Calculated properties

Crystal  Symmetry  Case  Method  Remark  Result
tetragonal praseodymium oxytelluride  I4/mmm  magnesium-on-praseodymium substitution (Mg$_{\mathrm{Pr}}$), in the growth that favours it most  r2SCAN with HSE06 band edges  further charges may be stable  formation energy in the 0 charge state with the Fermi level at the valence band maximum 1.74 eV; formation energy in the -1 charge state with the Fermi level at the valence band maximum 1.93 eV
thortveitite-type lutetium pyrosilicate  -  lutetium interstitial (Lu$_{\mathrm{i}}$), in the growth that favours it most  r2SCAN with HSE06 band edges  further charges may be stable  E$_{form}$ (E$_F$ at midgap) 1.86 eV
cubic Nd$_4$MgIr  F$\bar{4}$3m  (1 1 1)-oriented surface, terminated by a half-occupied layer of Nd, with 3 Nd and Mg$_3$Ir beneath  r²SCAN  -  WF 2.77 eV
SrMgSi  Pnma  Sr vacancy  HSE06  -  acceptor ionization energy (-/0) 0.00 eV; (-/0) CTL below the CBM 0.35 eV; (2-/-) CTL above the VBM 0.03 eV; (2-/-) CTL below the CBM 0.32 eV
ScZr9O20  P1  (1-11) surface, ending in Zr5O10 over ScZr4O10 and, on the other side, ending in ScZr4O10 over Zr5O10  r²SCAN  -  surface energy γ̄ (mean of top and bottom surfaces) 1.38 J/m²; mean tensile surface stress τ (in-plane average) 3.1 N/m
orthorhombic Mg$_3$Nb$_2$O$_8$  Cmce  fluorine-on-oxygen substitution (F$_{\mathrm{O}}$), site 16g at 0.24 0.12 0.49, in the growth that favours it most  r2SCAN with HSE06 band edges  further charges may be stable  E$_{form}$ (E$_F$ at midgap) 0.49 eV
Zr3Ti3SiAs2  P-62m  (10-10) surface, ending in Zr over As  r²SCAN  -  mean in-plane tensile surface stress 0.8 N/m
SrCuSn2  Cmcm  (110) surface, ending in Sr over Sn  r²SCAN  -  surface formation energy 0.64 J/m²